Calculated properties

a-InGaZnO4 cooled at a rate of 270 × 10¹² K/s, O atom (bonded to 2 In, 1 Ga and 1 Zn at 2.00 to 2.45 Å), defect-free, quenched sample 8 by r2SCAN with semicore states (remark: such values missed their lab check; a learned potential made the glass) → electric quadrupole coupling constant C_Q of the O-17 nucleus 2.70 MHz